[r2SCAN+rVV10] AuIn3Te5 (R3, rhombohedral): D_calc = 6.40 g/cc, E_hull (compound itself excluded from the hull) = 30 meV per atom, cohesive energy Ec = 3.03 eV per atom
[r2SCAN] ScPo (Fm-3m) (remark: the magnetic order is undecided): net magnetization = 0.00 Bohr magnetons per atom
[isotropic Eliashberg theory in r2SCAN] MgNi4H4 (I4/m, tetragonal), spin-orbit: if heavy: r2SCAN superconducting transition temperature from isotropic Eliashberg theory including any spin-orbit correction = 0.0 K
[r2SCAN] AlN (I-43d): D_calc = 3.34 g/cc, E_hull (compound itself excluded from the hull) = 416 meV per atom, cohesive energy Ec = 5.41 eV per atom; vs expt.: AlN (P63mc): cohesive energy 263.6 kcal/mol; AlN (point group 6mm, P63mc): density 3.26 g/cm³